Calculated properties

Calculations on In3AlO6 (R3) with SevenNet-0 (machine-learned potential) yield a shear modulus (Hill average) of 64.18 GPa, a Young's modulus (Hill average) of 169.9 GPa, an elastic constant C11 of 278.1 GPa, an elastic constant C12 of 141.5 GPa, an elastic constant C13 of 103.8 GPa and an elastic constant C33 of 212.4 GPa.
With PET-OMAD-S (machine-learned potential), we obtain for rock-salt NbC a shear modulus (Hill average) of 133.9 GPa, a Young's modulus (Hill average) of 343.7 GPa, an elastic constant C11 of 535.1 GPa, an elastic constant C12 of 129.5 GPa and an elastic constant C44 of 100.8 GPa. Experiment gives it a shear modulus of 188 GPa (B1, 300 K), a Young's modulus of 580 GPa, a C11 of 620 GPa (rock salt, single crystal), a C12 of 200 GPa (rock salt, single crystal) and a C44 of 150 GPa (rock salt, single crystal).
With SevenNet-l3i5 (machine-learned potential), we obtain for bcc Fe (Im-3m, No. 229) a shear modulus (Hill average) of 56.68 GPa, a Young's modulus (Hill average) of 143.7 GPa, an elastic constant C11 of 134.7 GPa, an elastic constant C12 of 87.32 GPa, an elastic constant C44 of 100.3 GPa and a Poisson's ratio (Hill average) of 0.268. Measurements on it find a shear modulus of 82 GPa (α, 293 K), a Young's modulus of 210 GPa (99% Fe), a C11 of 237 GPa (α, bcc, single crystal, 298 K), a C12 of 141 GPa (α, bcc, single crystal, 298 K), a C44 of 117 GPa (single crystal, 298 K) and a Poisson's ratio of 0.293 (293 K).
With MACE-MPA-0 (machine-learned potential), we obtain for rock-salt MgS (Fm-3m, No. 225) a shear modulus (Hill average) of 49.29 GPa, a Young's modulus (Hill average) of 121.2 GPa, an elastic constant C11 of 131.4 GPa, an elastic constant C12 of 46.28 GPa, an elastic constant C44 of 54.34 GPa and a Poisson's ratio (Hill average) of 0.230.